DFT results

H loss from SiH3* to give SiH2* and H* on the Si-terminated (210) facet of HfSi (axis convention b < c < a) by r2SCAN+rVV10//rev-vdW-DF2 (remark: not checked against measurements) => reaction energy relative to isolated adsorbed species, without coadsorbate interactions 0.08 eV